Calculated properties

When a Ti atom (bonded to 5 N at 2.04 to 2.15 Å and 1 O at 2.23 Å; bonded to the added O; 2.3 Å into the electrode from the electrode's outer plane that the polarization points towards) at O on N's site (3.5 Å into the electrode from the electrode's outer plane that the polarization points towards) in a stack of orthorhombic Hf0.5Zr0.5O2 sandwiched between two TiN(111) electrodes with 5.6 extra O/nm² is calculated with DFT (r2SCAN) (remark: one small model of the interface; the oxide has a head-to-head domain wall), the Bader charge of Ti (ground state) is 1.79 e. We ran RPBE//rev-vdW-DF2 on HCOOH* → HCOO* + H* on Ru(0001) precovered with 1.3 dmbd nm⁻² (1.59 nm² cell, dmbd: 2,3-dimethylbutadiene) (remark: the clean surface's cell may differ in width) and found that its energy of the transition state less that on the clean surface, both relative to the gas is -0.02 eV. When the reaction H(g) → H(surface) on diamond(111), with one H on each top C atom, after adsorbing 13.7 H per nm² (0.88 nm² surface cell) is calculated with r2SCAN+rVV10 (remark: this method missed its lab check on metals; a rebuilt layer, which a real surface needn't reach), the mean reaction energy (from zero up to this coverage) is -2.21 eV. We ran optB88-vdW//rev-vdW-DF2 on the reaction Ni(EtCp)2(g) + 11/2 [AlH(CH3)2]2(g) → NiAl3(s) + 2 Al(EtCp)(CH3)2(g) + 6 Al(CH3)3(g) + 11/2 H2(g) (remark: this method missed its lab check, putting depositions too far uphill) and found that its electronic reaction energy is 1.07 eV, its reaction free energy with each gas at 1 bar (200 °C) is -3.94 eV, its reaction free energy with each gas at 1 bar (300 °C) is -4.90 eV and its reaction free energy with each gas at 1 bar (400 °C) is -5.86 eV. When Pd on Ti's site in rutile TiO2 (space group P42/mnm) (charge -2, spin 1, about D2h symmetry, nucleus: Ti with 6 O at 1.86 to 2.03 Å, 3.53 Å from the atom with the most spin, mean of 4 alike) is calculated with hybrid DFT (HSE06) (remark: not checked against measurements), the quadrupole coupling eQVzz/h of ⁴⁷Ti is 17.1 MHz and the field-gradient asymmetry η is 0.83. When a surface Ge atom (bonded to H and 2 Ge, and to Cl of the adsorbate; 1.6 Å below the adsorbate-free surface's top heavy atom) beside reacted Cl2 (split into Cl (on Ge) and Cl (on Si)) on Si0.5Ge0.5(100) passivated with OH on the Si end and H on the Ge end of every dimer, switching sides from one dimer to the next in the row (adsorbed at an areal density of 0.82/nm²) is calculated with PBEsol ΔSCF on r2SCAN+rVV10 geometries (remark: one random arrangement of the alloy; a 3p hole stands in for the 3d one; other products may be lower), the core-level Ge 3d5/2 binding energy (from the vacuum level of the adsorbate-free surface, calibrated to one measured line) is 34.17 eV and the core-level Ge 3d5/2 binding-energy shift (relative to the substrate's own line) is 0.80 eV. When the etch step (*O)3Si(OH) + HCl(g) → (*O)2SiCl(OH) + *OH (HCl breaking the Si-O back bond) on α-quartz SiO2(10-10) with 7.6 vicinal silanols per 100 Å² (1.31 nm² surface cell) is calculated with HSE06-D3(BJ)//r2SCAN+rVV10 with a CCSD(T) cluster correction (remark: r2SCAN+rVV10 missed its lab check on barriers), the activation barrier (from the adsorbed state) is 2.37 eV, the transition-state energy (relative to the separated reactants) is 1.98 eV and the reverse barrier is 0.76 eV. When Ag replacing Ta at a ⟨100⟩ dislocation of edge character in tantalum (space group Im-3m) (Burgers vector b = ⟨100⟩, ξ = ⟨011⟩, glide on (011), linear defect density of 1 per 9.3 Å) is calculated with RPBE on PBEsol geometries (remark: the same calculation in r2SCAN missed its lab check), the binding energy to the dislocation (positive if they attract) is 0.58 eV. When a shorted metal-ferroelectric-metal structure of Pca2_1 ZrO2(001) with Ti-terminated TiN(111) as top and bottom electrodes (8 cation planes thick, rock-salt TiN strained to fit the film, abrupt single-domain model, polarization counted from cubic fluorite, with 1/2 F added for each outermost cation at its top interface, polarized toward the top interface) is calculated with PBEsol on r2SCAN+rVV10 geometries (remark: the same calculation in HSE06 missed its lab check), the electron barrier (interface that the polarization points away from) is 0.72 eV, the electron barrier (interface that the polarization points toward) is 0.71 eV, the hole barrier (interface that the polarization points away from) is 3.15 eV and the hole barrier (interface that the polarization points toward) is 3.16 eV. We ran r2SCAN+rVV10 on the band of the Mo-F stretch of F bonded to Al and Mo (mixed with the Al-F stretch of F bonded to Al and Mo; the highest in wavenumber of 3 such; one mode per cell) at the reacting site after the step MoF6 → MoF5* + F* on bare Al(111) (1.1 nm² cell) (remark: such values missed their lab check in r2SCAN+rVV10; the product may have lower forms) and found that its harmonic wavenumber is 416 cm-1. We ran DLPNO-CCSD(T)/CBS//B3LYP-D4 plus ωB97M-V/SMD solvation on the aqueous oxidation of the Si-H bond of SiH3-H by H2SO5 (3 further explicit waters, etchant at 1 mol/L, its parts already together, one-step oxidation) (remark: this method missed its lab check) and found that its Gibbs energy of the reactant complex relative to the separated reactants (25 °C) is 27.3 kJ/mol, its Gibbs energy of the transition state relative to the separated reactants (Si-O forms, H-O forms, Si-H breaks, O-O breaks and 2 H transfers, 25 °C) is 126.2 kJ/mol and its Gibbs energy of the product complex relative to the separated reactants (25 °C) is -417.6 kJ/mol. When the F_i-Y_Hf complex in monoclinic hafnium oxide (charge -2, atom: O with 2 Hf at 2.00 to 2.08 Å, 1 Y at 2.25 Å, 1 F at 2.32 Å and 1 O at 2.42 Å, 2.2 Å from the defect) is calculated with r2SCAN ΔSCF (remark: such values missed their lab check), the core-level O 1s binding-energy shift (relative to the same site in the perfect crystal) is -1.10 eV, the core-level O 1s binding-energy shift (relative to the mean over O's sites in the perfect crystal) is -1.35 eV, the initial-state part of the O 1s shift (relative to the same site in the perfect crystal) is -1.09 eV and the final-state (screening) part of the O 1s shift (relative to the same site in the perfect crystal) is -0.01 eV. We ran r2SCAN + a Boltzmann size-effect model on WPt2 (space group Immm) ((011)-oriented single crystal, current direction [100], completely diffuse boundary scattering at the surfaces) (remark: not checked against measurements; its bulk resistivity comes from a calculation that missed its lab check) and found that its square-wire resistivity at 295 K (5 nm wide) is 15.4 μΩ cm, its square-wire resistivity at 295 K (10 nm wide) is 12.1 μΩ cm and its square-wire resistivity at 295 K (20 nm wide) is 10.5 μΩ cm. We ran DD-PBE0 on amorphous indium zinc oxide (5:1 In:Zn) with one O replaced by Cl (in place of an O atom that had three In neighbors at 2.10, 2.11 and 2.15 Å, Fermi level at the bottom of the conduction band, with 1/2 Cl2 and 1/2 O2 as references) (remark: a learned potential made the glass; not checked against measurements; one site in one model; may include the glass's own relaxation; includes a lasting rearrangement of the glass) and found that its formation energy (charge +1) is 0.97 eV. We ran LAK on r2SCAN geometries on 3.0×10²¹ cm⁻³ S-doped SiC (polytype 4H, P63mc, C-site dopant fraction 6.25%) (periodic neutral impurity centers of 3m symmetry, hexagonal site with a first shell of 4 Si, pristine r2SCAN lattice vectors, non-SOC calculation) (remark: not checked against measurements; the structure may be peculiar to so small a cell; another form is close in energy, and other methods may prefer it; the conduction band edge is ill-defined) and found that its shift on doping of the fourth-lowest level into which the conduction band edge splits is 0.345 eV and its spectral weight of the fourth-lowest level into which the conduction band edge splits is 25 %. When a single Sc dopant replacing a host atom 3.8 Å under the Ir(100) surface is calculated with rev-vdW-DF2 (remark: this method missed its lab check on pure metals; the real surface reconstructs, unlike this one), the substitution energy (Sc taken from solid Sc, Ir returned to solid Ir) is -1.96 eV. When an O atom (bonded to 2 Ga and 1 Zn; 2.90 Å from the defect) at an O vacancy with one H 3.6 Å away (charge -1; as H on metal; the missing O was bonded to 2 In and 1 Zn; the metals nearest to the vacant site are Zn at 1.4 Å, Ga at 1.5 Å, In at 2.4 Å, Zn at 2.9 Å and Zn at 3.5 Å) in a-InGaZnO4 (cooling rate 3 K/ps) is calculated with HSE06 on r2SCAN geometries (remark: such values missed their lab check; a learned potential made the glass; metals trap two of the electrons, and in HSE06 such forms are almost never as stable as charge +1), the quadrupole coupling C_Q of ¹⁷O is 4.21 MHz. When an O atom (bonded to 3 Ga; 3.29 Å from the defect) at an O vacancy (charge +2; the missing O was bonded to 3 Ga; nearest metals Ga at 2.0 Å, Ga at 2.2 Å, Ga at 2.6 Å, Ga at 3.1 Å and Ga at 3.4 Å) in amorphous Ga2O3 (a-Ga2O3) is calculated with DFT (r2SCAN) (remark: such values missed their lab check; a learned potential made the glass), the quadrupole coupling C_Q of ¹⁷O is 4.93 MHz and the field-gradient asymmetry η is 0.37. When a vacuum-separated Hf0.5Zr0.5O2 (-111) slab containing 6 cation layers and constructed from the monoclinic structure (space group P21/c) (alternating Hf and Zr planes, bare slab, 1 Ca replacing Hf plus 1 O vacancy per 44 Å² in-plane cell, dopants in the topmost cation layer) is calculated with r2SCAN+rVV10 (remark: not checked against measurements), the solution energy (taking up rock-salt CaO and giving off monoclinic HfO2) is -0.612 eV per Ca and the change on doping in the vacuum-level step (face near the dopants minus far face) is -0.84 eV. We ran PBEsol on HSE06 geometries on the model's only O atom bonded to two Al and two Zn in the amorphous Al2O3 in a stack of non-crystalline Al2O3 layer over a non-crystalline InGaZnO4 underlayer (remark: atoms' shifts narrowly missed their lab check; one small model of the interface) and found that its initial-state O 1s binding-energy shift (relative to the mean line inside the amorphous Al2O3) is 0.91 eV. We ran binary-encounter-Bethe (BEB) theory on G0W0 levels//ωB97X-D3(BJ) on gaseous B(OiPr)3 (name: triisopropoxyborane) (remark: this method missed its lab check) and found that its peak total electron-impact ionization cross section is 32.9 Å². When Si on P's site in zinc-blende GaP (space group F-43m) (charge 0, spin 1/2, about Cs symmetry, nucleus: Ga with 3 P at 2.34 to 2.36 Å and 1 Si at 2.45 Å, 2.45 Å from the atom with the most spin) is calculated with PBEsol on HSE06 geometries (remark: probably depends on the cell's size; sensitive to the k-mesh), the net spin on the atom (in its Voronoi cell) is 0.059 electrons. We ran r2SCAN+rVV10 on the reaction N2H4 → NHNH2* + H* (dissociative adsorption) on bare AlN(10-10) (0.93 nm² cell) and found that its Bader charge of the reacting Al atom at the transition state is 2.49 e and its Bader charge of the reacting H atom at the transition state is 0.49 e. We ran HISS + one-dimensional multiphonon theory with HSE06 coupling on the N_i-Sc_Ga complex in gallium nitride (spin state with total moment 2 μB for defect charge +1 and 1 μB for defect charge 0) (remark: from an extrapolated curve; other routes probably dominate; depends on where the coupling is taken; such values missed their lab check badly, and real capture can be far faster) and found that its direct multiphonon capture cross-section at 300 K (electron capture at charge +1) is 3.6e-16 cm². When single Y atom on freestanding h-BN monolayer with a 21.8° tilt grain boundary of pentagon-heptagon (5-7) pairs containing N-N bonds (TS for passing through the sheet) is calculated with r2SCAN+rVV10 (remark: the highest hop lies on one face, not in the crossing), the deformation energy of the sheet is 1.21 eV. When the reaction GeH3Cl(g) → GeH3* + Cl* (dissociative adsorption) at two bonded surface atoms (bare Ge and bare Ge) on otherwise H-saturated Ge(110) (1.36 nm² surface cell) is calculated with transition-state theory on rev-vdW-DF2//r2SCAN+rVV10 (remark: r2SCAN+rVV10 missed its lab check on barriers), the log10 of the rate of crossing the barrier in s⁻¹ (from the gas at 1 Torr, per free site, 300 °C) is 0.5, the log10 of the rate of crossing the barrier in s⁻¹ (from the gas at 1 Torr, per free site, 400 °C) is 0.7, the log10 of the rate of crossing the barrier in s⁻¹ (from the gas at 1 Torr, per free site, 500 °C) is 0.9, the log10 of the rate constant of crossing the barrier in s⁻¹ (from the adsorbed state, 300 °C) is 8.3, the log10 of the rate constant of crossing the barrier in s⁻¹ (from the adsorbed state, 400 °C) is 8.8 and the log10 of the rate constant of crossing the barrier in s⁻¹ (from the adsorbed state, 500 °C) is 9.2. We ran RPBE//rev-vdW-DF2 on an adlayer of vtms on Al/Cu-terminated θ-CuAl2(101) (1.41 nm² cell, vtms: vinyltrimethylsilane, SiC5H12) (remark: not checked against measurements) and found that its mean adsorption energy per adsorbate (negative if bound) (0.7 per nm²) is 0.17 eV, its mean adsorption energy per adsorbate (negative if bound) (1.4 per nm²) is 0.37 eV, its mean adsorption energy per adsorbate (negative if bound) (2.1 per nm²) is 0.39 eV and its mean adsorption energy per adsorbate (negative if bound) (2.8 per nm²) is 0.62 eV. We ran DFT (r2SCAN) on interstitial O near the interfaces of the HfO2/SiO2 stack on Si(001) (2.0 Å into the amorphous SiO2 from interface 2, the first interface of SiO2 with HfO2, bonded to 2 Hf + 1 Si at charge -2, Fermi level at the VBM of Si, against O2 molecules) (remark: one site in one model; the defect moves or rebonds away from this site; not checked against measurements) and found that its formation energy (charge -2) is -2.63 eV. When a cluster of 6 Rh atoms on the bare IrO2(110) surface (most stable configuration found, no reaction with the surface) is calculated with r2SCAN+rVV10 (remark: this method missed its lab check; the thin slab distorts), the binding energy per atom against isolated adatoms (positive if bound) is 0.77 eV, the energy to detach one atom as an isolated adatom is 0.52 eV, the energy per atom relative to the bulk metal is 1.06 eV, the binding energy per atom against free atoms (positive if bound) is 4.72 eV, the energy to split into adsorbed clusters of 4 and 2 atoms is 0.56 eV and the energy to split into adsorbed clusters of 3 and 3 atoms is 1.48 eV. When O-site-doped In2O3 (Ia-3) with [Br]/([Br] + [O]) = 2.08% (9.5×10²⁰ cm⁻³) (neutral dopants in a periodic supercell, undoped r2SCAN lattice parameters, without SOC) is calculated with DFT (r2SCAN) (remark: not checked against measurements), the band velocity relative to the undoped band's (corrected for the array's band folding, at the Fermi surface) is 0.99, the spectral weight kept by the unfolded band (at the Fermi surface) is 97 %, the share of the band on Br (at the Fermi surface) is 1.0 % and the share of the band on the replaced atom before doping (at the Fermi surface) is 0.9 %. We ran r2SCAN + T-matrix and Boltzmann transport on the point defect Cl_C in 4H-silicon carbide (4H polytype, C(h) site, neutral charge state, 1 unpaired electron, defect concentration 1×10²⁰ cm⁻³, directionally averaged) (remark: this method missed its lab check; leaves out scattering by the defect's spin or reorientation) and found that its reduction of the lattice thermal conductivity at 300 K is 49 % and its added thermal resistivity at 300 K is 2.3 m K/kW. When a Zr atom (bonded to 1 F at 2.13 Å and 6 O at 2.13 to 2.34 Å; bonded to the added F; 1.6 Å into the orthorhombic Hf0.5Zr0.5O2 from the interface) at an O vacancy with added F (charge 0; spin moment 1 μB; 0.7 Å into the orthorhombic Hf0.5Zr0.5O2 from the interface) in a stack of orthorhombic Hf0.5Zr0.5O2(100)/amorphous SiO2 stack is calculated with PBEsol ΔSCF on HSE06 geometries (remark: atoms' shifts narrowly missed their lab check; one small model of the interface; the alloy is an ordered stand-in; the mean of any spin-split line), the core-level Zr 3d binding-energy shift (relative to the mean line inside the orthorhombic Hf0.5Zr0.5O2 without the defect) is -1.16 eV.